{"compound": "one antimony atom incorporated on the nickel sublattice of NiAl at 0.2 Å below the Al/Ni-terminated (110) face", "system": "Sb moves off-site on relaxation", "method": "rev-vdW-DF2", "height of the antimony atom over the uppermost atoms of the pristine surface [angstrom]": 1.41, "shift of Sb from its lattice site [angstrom]": 1.61, "shortest Sb–Al distance [angstrom]": 2.88, "shortest Sb–Ni distance [angstrom]": 3.09, "q_Bader(Sb) [e]": -0.65, "largest atomic displacement in the host lattice [angstrom]": 0.11}
{"compound": "single substitutional Sb impurity in the surface plane of Cu(100)", "method": "rev-vdW-DF2", "height of the antimony atom over the uppermost atoms of the pristine surface [angstrom]": 0.65, "shift of Sb from its lattice site [angstrom]": 0.65, "shortest Sb–Cu distance [angstrom]": 2.66, "q_Bader(Sb) [e]": 0.05, "largest atomic displacement in the host lattice [angstrom]": 0.07}